Computed values

| crystal | symmetry | method | VB1–VB2 splitting [eV] |
|---|---|---|---|
| Rb2TbTe4Tm | P2/m, #10 | r2SCAN+rVV10 | 0.00 |